Simulation summary

a-AlOF, ligand transfer F* + GeCl4 → Cl* + GeFCl3, which hands Cl to a top Al atom (originally bonded to 4 F and 2 O), 1.39 nm² surface cell / r2SCAN+rVV10 (remark: one site of one small amorphous model; the starting site has a lower form) / bond distance of the new Cl–Al bond in the final state: 2.60 Å